CuPd4O5 in Ama2
functional: r2SCAN+U
shear modulus μ: 40 GPa
elastic modulus: 111 GPa

FeCoSi<sub>2</sub> (210) in P2<sub>1</sub>, No. 4
functional: r²SCAN
E<sub>surf</sub>: 2.2 J/m²